DFT results

With r2SCAN ΔSCF on r2SCAN+rVV10 geometries, we obtain for a C atom (in C12H34N4Zr; bonded to 3 H and C; 5.1 Å above the adsorbate-free surface's top heavy atom) of reacted Zr(NEtMe)4 (turned into C12H34N4Zr (with H2 from the slab, on O)) on non-crystalline SiO2 carrying 4.1 OH per nm² of surface (at a coverage of 0.69/nm²) (remark: its lab check passed, but had no case like this; one small patch, and a learned potential made the glass; the surface is metastable, as it has a lower form; other products may be lower) an EB(C 1s) (adsorbate-free surface E_vac = 0, calibrated to one experimental line) of 291.38 eV.